First-principles data

With r2SCAN meta-GGA, we obtain for Sc3CSb (Pm-3m, #221) (remark: has imaginary modes) a most negative phonon frequency of -47 cm-1 and a maximum phonon wavenumber of 542 cm-1. Calculations on KGdTe2 (R-3m, #166) with r²SCAN+rVV10 yield a square root of the per-axis mean-square displacement (MSD) of K at 298 K of 0.139 angstrom, a square root of the per-axis mean-square displacement (MSD) of Gd at 298 K of 0.105 angstrom and a square root of the per-axis mean-square displacement (MSD) of Te at 298 K of 0.106 angstrom.